Simulation summary

monoclinic HfO2 (P21/c), Lu on Hf's site next to Si on Hf's site, charge 0, spin 1/2, about C1 symmetry, nucleus: O with 1 Si at 1.74 Å, 1 Hf at 2.24 Å and 1 Lu at 2.85 Å, 2.12 Å from the atom with the most spin
functional: r2SCAN on HSE06 geometries
remark: a lower, rearranged state exists; in a test radical the isotropic part was over 25% off the all-electron value
¹⁷O hyperfine coupling (Axx + Ayy + Azz)/3: -88.5 MHz
¹⁷O anisotropic HFCC A_aniso (A∥ = A_iso + 2A_aniso): -75.1 MHz